PBEsol run on LaNa₂SbTe₃S (space group Pm, No. 6) (remark: doubtful: the cell and its end members may not have kept one structure) finished: energy of mixing from Na2LaSbTe4 and Na2LaSbS4 in the P2/m structure = -0.189 meV/atom
r2SCAN+D3(BJ)-ATM run on Na2LaSbTe2S2 (space group P2/m) (remark: doubtful: the cell and its end members may not have kept one structure) finished: energy of mixing from Na2LaSbTe4 and Na2LaSbS4 in the P2/m structure = 26.55 meV/atom
HSE06 run on LaNa₂SbTeS₃ (space group Pm, No. 6) (remark: doubtful: the cell and its end members may not have kept one structure) finished: energy of mixing from Na2LaSbTe4 and Na2LaSbS4 in the P2/m structure = 1.387 meV/atom